Task: estimate the r2SCAN+rVV10 result for the etch step (*O)SiF3 + CF3(g) → *OCF3 + SiF3(g) (CF3• breaking the last Si-O back bond, from the O side; once the site has reacted with 1 HF) on amorphous SiO2 surface with an F coverage of 4.1 nm⁻² (initial Si site coordination: 3 F at 1.56/1.56/1.57 Å + 1 O at 1.60 Å, A_cell = 1.45 nm²) (remark: one patch of a glass that a learned potential made; one site of one small amorphous model; the surface is metastable, as it has a lower form).
Answer: interatomic O-C distance in the activated complex (bond made by the reaction) 1.68 Å, r(Si-O) at the TS, bond broken 1.80 Å and lower bound on the imaginary frequency of the transition state 579 cm^-1